| Formula | Symmetry | System | Theory | Calculated energy band gap [eV] |
|---|---|---|---|---|
| MgB2GeN4 | I-42m | at 16 GPa | hybrid DFT (HSE06) | 4.5 |
| Cd4MgTe5 | R-3m | - | hybrid DFT (HSE06) | 0.0 |
| monoclinic In<sub>3</sub>ZrHf<sub>2</sub>Mg<sub>6</sub> | No. 12 | at 4 GPa | hybrid DFT (HSE06) | 0.0 |
| InAl5N4As2 | R3 | - | DFT (PBEsol) | 0.6 |
| ScTaO4 | I41md | - | MN12-SX | 5.0 |
| cubic BiNa<sub>2</sub>Rb | No. 225 | - | CAM-B3LYP | 2.5 |
| rhombohedral ordered GaSe<sub>0.5</sub>S<sub>0.5</sub> | No. 160 | +1% uniaxial strain along [1-100], other dimensions held | DD-RSH-CAM+SOC | 2.2 |
| SnGeSi6 | Pmm2 | at 2 GPa | ωB97X | 5.1 |